| Formula | Symmetry | Functional | Shear modulus [GPa] | Elastic modulus [GPa] |
|---|---|---|---|---|
| monoclinic CoV$_{15}$C$_8$ | Cm | r2SCAN meta-GGA | 119 | 304 |